Simulation summary

oxygen vacancy with an added nitrogen atom near the interface of orthorhombic Hf₀.₅Zr₀.₅O₂(100) deposited on amorphous SiO₂, d = 0.7 Å from interface 1, in the o-Hf₀.₅Zr₀.₅O₂ region | r²SCAN (remark: one site in one model; the defect moves or rebonds away from this site; includes a wider rearrangement of the stack; the same calculation in HSE06 missed its lab check) | CTL (+3/+1) relative to the o-Hf₀.₅Zr₀.₅O₂ VBM: 1.59 eV